Si diffusion along the Σ9 (221)[1-10] symmetric tilt grain boundary in fcc Cu by PBEsol (remark: the same calculation in r2SCAN missed its lab check) → solute segregation energy from the preferred site in bulk copper (negative for binding) -0.23 eV